We ran r²SCAN+U+rVV10 on orthorhombic potassium tetrachloroferrate(III) (KFeCl$_4$) [Pnna, No. 52] and found that its mean spins with what they induce (Fe) is 5 μB. When triclinic Br$_8$Ge$_2$MnSn [P$\bar{1}$, No. 2] is calculated with r²SCAN+U+rVV10, the mean spins with what they induce (Mn) is 5 μB. When K2MnVF6 [Fm-3m] is calculated with r²SCAN+U, the mean spins with what they induce (Mn) is 5 μB and the mean spins with what they induce (V) is 3 μB. We ran r²SCAN+U on MgMnP2O7 [C2] and found that its mean spins with what they induce (Mn) is 5 μB. When tetragonal dichromium nitride (Cr$_2$N) [I4$_1$/amd, No. 141] is calculated with r2SCAN, the mean spins with what they induce (Cr) is 2.82 μB. When trigonal LiPdGaF$_6$ (lithium palladium gallium fluoride) [P$\bar{3}$1c, No. 163] is calculated with r2SCAN, the mean spins with what they induce (Pd) is 2 μB. When orthorhombic BaMoO$_3$ (barium molybdenum oxide) [C222$_1$, No. 20] is calculated with r2SCAN, the mean spins with what they induce (Mo) is 1.28 μB. When monoclinic Ba$_2$CuO$_7$Si$_2$ [C2/c, No. 15] is calculated with r²SCAN+U, the mean spins with what they induce (Cu) is 1 μB. When trigonal NaPdAlF$_6$ (sodium palladium aluminum fluoride) [P$\bar{3}$1c, No. 163] is calculated with r2SCAN, the mean spins with what they induce (Pd) is 2 μB. We ran r²SCAN+U+rVV10 on monoclinic Br$_6$Cl$_2$CoGa$_2$ [C2/m, No. 12] and found that its mean spins with what they induce (Co) is 3 μB. We ran r2SCAN on tetragonal LaFeP$_2$ (lanthanum iron phosphide) [P4/nmm, No. 129] (remark: With all its spins parallel, the crystal lies 4.5 meV per spin above this order in r2SCAN, which is far less than in the model. So its spins don't follow the model, and none of these values can be relied on) and found that its mean spins with what they induce (Fe) is 2.49 μB. We ran r2SCAN on trirutile iron tellurate and found that its mean spins with what they induce (Fe) is 4.84 μB.